Calculated properties

- SiF4/m-HfO2(-111) (clean surface), coverage 0.76 per nm², intact: RPBE-D3//r2SCAN+rVV10 (remark: not checked against measurements; at best metastable, as a reacted form is lower in r2SCAN+rVV10) adsorption energy (negative if bound) -1.24 eV
- N(CH3)3 adsorbed on Co(0001): r2SCAN+rVV10//rev-vdW-DF2 (remark: the same calculation in rev-vdW-DF2 missed its lab check) adsorption energy E_ads (negative = bound) -1.21 eV, formation energy w.r.t. CH4(g) + NH3(g) + H2(g) 1.75 eV
- AlMe2Cl adsorbed on diamond(100)-(2×1), with one H on each dimer atom, coverage 0.99 per nm², intact: HSE06-D3//r2SCAN+rVV10 (remark: not checked against measurements; counts from the monomer, though the vapour can be largely dimers) adsorption energy (negative if bound) -0.51 eV
- hexafluoroacetylacetone (enol) adsorbed on amorphous Al2O3 with 7.2 OH per nm², coverage 0.90 per nm², intact: ωB97M-V//r2SCAN+rVV10 (remark: not checked against measurements; one small patch, and a learned potential made the glass; the surface is metastable, as it has a lower form) adsorption energy (negative if bound) -1.29 eV
- SiH4 adsorbed on Mo(110) precovered with 6.2 Br per nm², 1.12 nm² cell: r2SCAN+rVV10//rev-vdW-DF2 (remark: the same calculation in rev-vdW-DF2 missed its lab check on clean surfaces; an adsorbed state may be short-lived; it may split as it lands) adsorption energy E_ads (negative = bound) -1.53 eV, adsorption energy penalty vs. the clean surface (positive = weaker binding) 1.25 eV
- Ru(dmbd)(CO)3 adsorbed on Ru(10-11), dmbd: 2,3-dimethylbutadiene: rev-vdW-DF2 (remark: this method missed its lab check; some starts fell apart, so it may be short-lived) adsorption energy E_ads (negative = bound) -4.44 eV, E_form using solid Ru and CH4, H2O and H2 gases as references 6.77 eV
- adsorbed SiHCl3 on clean anatase-TiO2(101), coverage 0.86 per nm², intact: rev-vdW-DF2//r2SCAN+rVV10 (remark: not checked against measurements; at best metastable, as a reacted form is lower in r2SCAN+rVV10) adsorption energy (negative if bound) -0.57 eV
- acetone adsorbed on bare Si(100), with buckled dimers (p(2×2)), coverage 0.85 per nm², intact: ωB97M-V//r2SCAN+rVV10 (remark: the same calculation in r2SCAN+rVV10 missed its lab check) adsorption energy (negative if bound) -2.35 eV
- VOCl3 adsorbate on the (101) surface of α-cristobalite SiO2 with a single silanol coverage of 4.9 per nm², coverage 0.61 per nm², intact: r2SCAN+rVV10 (remark: this method missed its lab check) adsorption energy (negative if bound) -0.53 eV
- NH adsorbed on bare monoclinic ZrO2(-111), coverage 0.75 per nm², intact: HSE06-D3//r2SCAN+rVV10 (remark: not checked against measurements) adsorption energy (negative if bound) -2.47 eV
- SiF4 on hydroxylated wz-ZnO(10-10) (3.0 terminal OH, 3.0 bridging OH, 3.0 H2O per nm²), coverage 0.75 per nm², intact: HSE06-D3//r2SCAN+rVV10 (remark: not checked against measurements) adsorption energy (negative if bound) -0.87 eV
- CH3_ads on iridium (111): optB88-vdW//rev-vdW-DF2 (remark: the same calculation in rev-vdW-DF2 missed its lab check) adsorption energy E_ads (negative = bound) -2.19 eV, E_form using CH4 gas and H2 gas as references 0.22 eV
- H2 on Cl-precovered Rh(111) (7.0 Cl/nm²), 1.01 nm² cell: optB88-vdW//rev-vdW-DF2 (remark: the same calculation in rev-vdW-DF2 missed its lab check on clean surfaces) adsorption energy E_ads (negative = bound) -0.05 eV
- O2/β-Si3N4(0001) with 6.0 OH and 6.0 NH per nm², coverage 0.67 per nm², intact: r2SCAN+rVV10 (remark: not checked against measurements; the surface is metastable, as it has a lower form) adsorption energy (negative if bound) -0.16 eV
- CH3NCCH2* on Si-terminated CoSi2(111): r2SCAN+rVV10//rev-vdW-DF2 (remark: the same calculation in rev-vdW-DF2 missed its lab check) adsorption energy E_ads (negative = bound) -2.75 eV, formation energy w.r.t. CH4(g) + NH3(g) + H2(g) 2.94 eV
- OH adsorbed on the clean Cu2O(111) surface, coverage 0.81 per nm², intact: RPBE-D3//r2SCAN+rVV10 (remark: not checked against measurements; the gap nearly closes, so it's sensitive to the cell and method; distant slab atoms move, so it may depend on the cell's size; the surface is metastable, as it has a lower form) adsorption energy (negative if bound) -2.89 eV